DFT results

BaSr2AsN (P4/mmm), holes; HSE06+SOC; maximum power factor divided by relaxation time at 300 K with a Seebeck coefficient magnitude of at least 100 μV/K 4.6 ×10¹⁰ W/(m K² s); maximum power factor divided by relaxation time at 600 K with a Seebeck coefficient magnitude of at least 100 μV/K 27 ×10¹⁰ W/(m K² s)
ZnBe2Se3 (Cc); r²SCAN; rate of change of the top mode's frequency with pressure 9.3 cm-1/GPa; mode Grüneisen parameter γ(ω<sub>max</sub>) 1.33; lowest mode Grüneisen parameter γ<sub>i</sub>, excluding modes below 50 cm-1 -0.4; bulk modulus B 74 GPa
monoclinic Mg<sub>3</sub>SeS<sub>2</sub> (Cc), T/K = 600; r²SCAN; 50% thermal conductivity accumulation frequency at 100 nm grain size 68 cm-1; 90% thermal conductivity accumulation frequency at 100 nm grain size 165 cm-1
orthorhombic YAlTiO<sub>5</sub> (Pbam); r²SCAN; Ti–O nearest-neighbor distance 1.78 Å; Al–O nearest-neighbor distance 1.87 Å; Y–O nearest-neighbor distance 2.28 Å
orthorhombic Sr<sub>2</sub>CeO<sub>4</sub> (Pbam), T/K = 300; r²SCAN; median mean free path (MFP) of heat-conducting phonons 35 nm; median group speed of heat-conducting phonon modes 2.7 km/s; median τ<sub>ph</sub> (heat carriers) 11 ps
trigonal Ti<sub>6</sub>CO<sub>2</sub> (P-31m); r²SCAN; root-mean-square displacement of Ti along one axis at 298 K 0.067 Å; root-mean-square displacement of C along one axis at 298 K 0.073 Å; root-mean-square displacement of O along one axis at 298 K 0.070 Å
CuAuAl2Te4 (I-4); r²SCAN+rVV10 and r²SCAN; elastic stiffness constant C<sub>11</sub> 78.8 GPa; elastic stiffness constant C<sub>12</sub> 47.9 GPa; elastic stiffness constant C<sub>13</sub> 49.6 GPa; elastic stiffness constant C<sub>33</sub> 78.2 GPa; elastic stiffness constant C<sub>44</sub> 30.9 GPa; elastic stiffness constant C<sub>66</sub> 31.8 GPa
rhombohedral Tm<sub>6</sub>UO<sub>12</sub> (R-3); r²SCAN; average Tm vibrational frequency ω<sub>av</sub> 142 cm-1; average U vibrational frequency ω<sub>av</sub> 176 cm-1; average O vibrational frequency ω<sub>av</sub> 419 cm-1